Calculated properties

Calculations on D019 Ti₃Sn with GGA-PBEsol yield a formation energy per atom of -0.35 eV per atom.
Calculations on Mn2Rh2Co2AlGa (P-4m2) (2 + 2 superlattice) with LDA yield a net magnetic moment μ of 1.01 μB per atom.
Calculations on TaMoV₂C₂ (No. 6) with OFR2 yield a calculated E_gap of 0.00 eV.
Calculations on BaSr3In4As4 (I4mm) with PBEsol+D3(BJ) yield a calculated E_gap of 0.00 eV.
Calculations on BaLaLuO₂ (No. 123) (superlattice with 1/1 periodicity) with SOGGA yield a formation energy per atom of -2.23 eV per atom.
With PBEsol+DMFT, we obtain for Ru₃Co₂Cu (No. 156) a maximum PM-phase persistent d-shell moment of 0.919 μB, a largest unscreened (instantaneous) d-shell local moment of 1.662 μB and a ratio of the quasiparticle effective mass to the band mass of 2.012.
With MS2, we obtain for Pd2Pb2SeS (Pc) (2 + 2 superlattice) (remark: doubtful: it includes the strain energy of another functional's geometry) a formation energy per atom of -0.35 eV per atom.
Calculations on AgCu₂ (No. 63) with MACE-MPA-0 (machine-learned potential) yield a formation energy per atom of 0.09 eV per atom.